First-principles data

compound	method	shortest nearest-neighbor distance across the interface [angstrom]	potential step due to the interface dipole [eV]
Ag(111)/TlInSe₂(110) interface	r2SCAN+rVV10	2.76	0.849
Ta₂C(0001)/NaMgAs(101) interface, fit 4	r2SCAN+rVV10	2.64	2.70